Computed values

We ran HSE on tetragonal Mo₂ZrCN₂ (space group I4/mmm) and found that its V/N is 11 Å³/atom.
We ran HSE on hexagonal Hf₅TiS₆ (space group P-62m) ((0001) biaxial strain, ε = -1%) and found that its average DOS within approximately ±0.4 eV of the Fermi level is 0.087 states/eV per atom, its strain energy is 3.060 meV/atom and its mean in-plane stress (negative in compression) is -2.956 GPa.
We ran BEEF-vdW on tetragonal ZrTi₂Si₂ (space group P4/mbm) and found that its average DOS within approximately ±0.2 eV of the Fermi level is 0.785 states/eV per atom.
When tetragonal ordered ZnS₀.₅Te₀.₅ (space group P-4m2) ([001] axis strained uniaxially by +1.6%) is calculated with PBEsol on HSE06 bands with spin–orbit coupling (remark: doubtful), the spherically averaged electron mobility μ_n (300 K) is 501.3 cm2/V·s, the longitudinal electron mobility (parallel to stress, 300 K) is 546.2 cm2/V·s, the μ_n (⊥ stress, avg., 300 K) is 478.8 cm2/V·s, the p-type carrier mobility at room temperature (orientational average) is 164.3 cm2/V·s, the hole mobility along the stress direction at room temperature is 94.16 cm2/V·s and the average μ_h normal to the stress axis at room temperature is 199.4 cm2/V·s.
When tetragonal VRu₂Zn (space group P4/mmm) (at p = 8 GPa) is calculated with HSE, the V/N is 13 Å³/atom.
When Er3Sb2Te (space group P-3m1) is calculated with HSE, the magnetization M is 1.5 μ_B/atom.
We ran PET-MAD-S 1.6 (machine-learned potential) on Ba2GaTaO6 (space group Fm-3m) and found that its V/N is 13 Å³/atom.
When cubic TaNb₆In (space group Pm-3) is calculated with HSE, the average DOS within approximately ±0.2 eV of the Fermi level is 0.657 states/eV per atom.
We ran r²SCAN on Co2N (space group Pnnm) (+5.4% shear strain between [010] and [100]) and found that its mean nearest-neighbour distance is 1.853 Å, its minimum distance from N to its nearest neighbors is 1.819 Å and its d_max from N to its first coordination shell is 1.906 Å.
When cubic Ru₃Pt (space group Pm-3m) is calculated with LDA, the V/N is 13 Å³/atom.
We ran MGGAC on tetragonal Er₂BiN₂ (space group I4/mmm) and found that its magnetization M is 1.2 μ_B/atom.
When Ga3AlP2Sb2 (space group P3m1) is calculated with r²SCAN, the V/N is 25 Å³/atom.